Simulation summary

According to DFT (PBE), Ti4Ru2CN in P-3m1 has an E_form of -0.8 eV/atom.
At the PBE+D3(BJ) level, VSnS4 in P3m1 ((0001)-plane biaxial strain: -1.5%) shows a lattice parameter a of 3.419 Å, a lattice constant c of 11.52 Å, a volumetric mass density of 4.244 g/cc, an average nearest-neighbor distance ⟨d_NN⟩ of 2.456 Å, a shortest S nearest-neighbour distance of 2.392 Å and a longest center-to-vertex distance in the S coordination polyhedron of 2.519 Å.